BeO(101̄0)/BaS(100) interface, coincidence cell 2 by r²SCAN+rVV10 with HSE06 band edges -> hole barrier from the film into the substrate -2.34 eV, electron barrier from the substrate into the film 4.19 eV
Im-3m Nb(100) on Fm-3m CaO(100) by r²SCAN+rVV10 with HSE06 band edges (remark: this method failed a lab check: a barrier's change between two metals on one substrate) -> Schottky barrier height for electrons 0.733 eV, Schottky barrier height for holes 4.58 eV